DFT results

| crystal | symmetry | system | functional | calculated minimum direct energy gap [eV] | measured |
|---|---|---|---|---|---|
| wurtzite MgTe | P63mc | pressurized to 1 GPa | HSE06@PBE | 3.421 | MgTe (β, wurtzite, P63mc) at ambient pressure: band gap = 3.49 eV (direct) |